{"formula": "Rh", "sg": "Fm-3m", "case": "[1-12]-oriented step edge on the (110) face, Rh atom coordinated by 8 atoms within 3.20 Å, non-reconstructed (13 11 -1) vicinal with single-height steps separating terraces of width 13.1 Å", "xc": "DFT-PBEsol", "outward relaxation perpendicular to the vicinal surface relative to the bulk-terminated position [Å]": -0.07, "average relative bond-length change Δd/d_bulk [%]": -1.4, "ε_d − E_F (occupied states only) [eV]": -2.51}